Simulation summary

Compound; Symmetry; Case; Theory; Remark; M_tot per cell [μ_B]; Maximum site-projected spin moment [μ_B]
rhombohedral Ga3Al4P6As; #160; substitutional Pb impurity at the Ga site (next to 4 P), on 1 of 9 sublattice sites; rSCAN; doubtful; 0.250; 0.027